r2SCAN gives InScMgS4 (#74) (600 K) a cubic forces at classical thermal displacements percent of harmonic of 29, a four phonon percent of heat carrying phonons scattering of 12 and a tunnelling percent of conductivity of 8.

r2SCAN gives InLaS3 (#62) (600 K) a cubic forces at classical thermal displacements percent of harmonic of 25, a four phonon percent of heat carrying phonons scattering of 10 and a tunnelling percent of conductivity of 32.

r2SCAN predicts that IrSnSe (#14) (600 K) has a cubic forces at classical thermal displacements percent of harmonic of 20, a four phonon percent of heat carrying phonons scattering of 4 and a tunnelling percent of conductivity of 2.

r2SCAN predicts that pyrochlore lutetium stannate (300 K) has a cubic forces at classical thermal displacements percent of harmonic of 13, a four phonon percent of heat carrying phonons scattering of 20 and a tunnelling percent of conductivity of 25.

r2SCAN predicts that L12 TiPd3 (Pm-3m) (at 300 K) has a cubic forces at classical thermal displacements percent of harmonic of 17, a four phonon percent of heat carrying phonons scattering of 9 and a tunnelling percent of conductivity of 3.

r2SCAN gives magnesium peroxide (#205) (300 K) a cubic forces at classical thermal displacements percent of harmonic of 19, a four phonon percent of heat carrying phonons scattering of 7 and a tunnelling percent of conductivity of 2.

r2SCAN gives D1a Ni4W (300 K) a cubic forces at classical thermal displacements percent of harmonic of 14, a four phonon percent of heat carrying phonons scattering of 5 and a tunnelling percent of conductivity of 1.

r2SCAN predicts that CuZn2P2O8 (#2) (300 K) has a cubic forces at classical thermal displacements percent of harmonic of 14, a four phonon percent of heat carrying phonons scattering of 7 and a tunnelling percent of conductivity of 4.

r2SCAN gives Sn3(P2O7)2 (P21/c) (at 300 K) a cubic forces at classical thermal displacements percent of harmonic of 13, a four phonon percent of heat carrying phonons scattering of 16 and a tunnelling percent of conductivity of 18.

r2SCAN gives ScBiO4 (#13) (600 K) a cubic forces at classical thermal displacements percent of harmonic of 21, a four phonon percent of heat carrying phonons scattering of 6 and a tunnelling percent of conductivity of 9.

r2SCAN predicts that cubic barium tin oxide (600 K) has a cubic forces at classical thermal displacements percent of harmonic of 20, a four phonon percent of heat carrying phonons scattering of 20 and a tunnelling percent of conductivity of 10.

r2SCAN gives potassium zinc pyrophosphate (#136) (300 K) a cubic forces at classical thermal displacements percent of harmonic of 14, a four phonon percent of heat carrying phonons scattering of 17 and a tunnelling percent of conductivity of 29.